r²SCAN run on low quartz (SiO2), (01-11) facet finished: surface energy = 1.26 J/m2; vs experiment: SiO2 (quartz, P3121): mean surface energy = 0.78 J/m² (powder)
r2SCAN+rVV10 run on SnS2(0001)/Cs2SnCl6(111) interface finished: work of separation = 0.240 J/m², shortest distance across = 3.71 Å, interface dipole = 0.220 eV
r²SCAN run on TlInTeO6 [P321] finished: shear modulus = 53 GPa, Young's modulus = 141 GPa
r2SCAN+rVV10 with HSE06 band edges run on GaAs(100)/zinc-blende BN(100) heterointerface finished: valence offset (film less substrate) = 2.89 eV, conduction offset (film less substrate) = -1.60 eV